First-principles data

- clean Mo(110), Cl atom (in Cl3Si; bonded to Si) of the adsorbed product of the step SiCl4 → SiCl3* + Cl*, coverage 0.89 per nm²: RPBE ΔSCF on r2SCAN+rVV10 geometries (remark: not checked against measurements; the product may have lower forms; a charge-transfer final state, so the main line may lie higher) core-level Cl 2p3/2 binding-energy shift (relative to Cl bonded to Si in gaseous SiCl4, after adding the adsorbate-free surface's work function) -2.89 eV
- clean W(110), reaction AlMe2(OiPr) → AlC4H10O* + CH3* (AlMe2(OiPr) = isopropoxodimethylaluminium) at a full inhibitor layer of aniline (bound by aniline → C6H6N* + ½ H2; 2.0 per nm²), 1.48 nm² cell, gas at 10 Pa: transition-state theory on optB88-vdW//r2SCAN+rVV10 (remark: not checked against measurements; a higher saddle may lie on the way; the product can fall back, so it assumes a further step that takes 1 s; with estimated vibrations) log10 of the net rate per site in s⁻¹, ignoring competing reactions (150 °C) 0.9, log10 of the net rate per site in s⁻¹, ignoring competing reactions (250 °C) -0.7, log10 of the net rate per site in s⁻¹, ignoring competing reactions (350 °C) -3.1